DFT results

HSE06 predicts that the (100) surface of ZrTa2WC4 in I-4m2 (4.5 Å film) (remark: doubtful) has a mean density of states in a window of roughly ±0.2 eV centred on EF of 0.229 states/eV per atom.
HSE06 predicts that the rhombohedral La6RhCo (10-10) surface in R-3, rhombohedral (9.7 Å film) has an electron work function of 2.6 eV.
HSE06 gives the point defect Ge(P) (site 1 of 2) in orthorhombic Ga4P3Sb in Amm2, orthorhombic (8.33% Ge) a calculated largest eigenvalue gap in the neighborhood of the Fermi level of 0.546 eV and a calculated gap between the highest occupied and lowest unoccupied levels of 0.000 eV.
optPBE-vdW predicts that Ba3SrO4 in Amm2 has a formation energy from the elements of -2.7 eV atom⁻¹.
PET-OMat-S (machine-learned potential) predicts that trigonal MgZrSb2 in P-3m1, trigonal has a formation energy from the elements of -0.5 eV atom⁻¹.
HISS gives the point defect V(S)[0] in a sheet of RuS (36-atom cell) (remark: doubtful) an electron work function of 5.2 eV.
TM predicts that tetragonal Sc4Ru8Ga2AlIn in I4/mmm, tetragonal (remark: doubtful: it includes the strain energy of another functional's geometry) has a formation energy from the elements of -0.4 eV atom⁻¹.
PET-OMat-S (machine-learned potential) predicts that the rhombohedral In4AlAs3Sb2 (11-20) surface in R3m, rhombohedral (6.5 Å film) has a surface energy γ of 0.4 J/m2.